Computed values

Compound & Space group & Case & Method & Remark & CBM depth below vacuum [eV] \\
\hline
GdCuO2 & P63/mmc & (10-10) surface, ending in CuO2 over 2 Gd, from the bulk band edges & hybrid DFT (HSE06) & - & 1.9 \\
In2O(PO4) & P-1 & (001) slab, outermost layer O, subsurface In and In, from the bulk band edges & hybrid DFT (HSE06) & - & 2.8 \\
GeSi3O8 & P3221 & (10-10) surface, ending in half a plane of Si over 2 O, from the bulk band edges & hybrid DFT (HSE06) & - & 2.2 \\
(101)-oriented Cs2WO4 surface & Pnma & outermost layer 2 O, subsurface Cs, from the bulk band edges & DFT (r2SCAN) & - & 0.7 \\
Sm3OsO7 & Cmcm & (001) surface, ending in 2 O over SmOs, from the bulk band edges & DFT (r2SCAN) & 4f levels left out & 4.0 \\
(001)-oriented MgZr2O5 surface & Cmcm & outermost layer O, subsurface ZrO, from the bulk band edges & hybrid DFT (HSE06) & - & 1.4 \\
(11-1)-oriented CrPSe3S surface & C2/m & outermost layer Se, subsurface Se, P and Cr, from the bulk band edges & r2SCAN+rVV10 & - & 5.2 \\
(100)-oriented FeSnF4 surface & P-1 & outermost layer SnF, subsurface F, from the bulk band edges & r2SCAN+U & - & 2.4 \\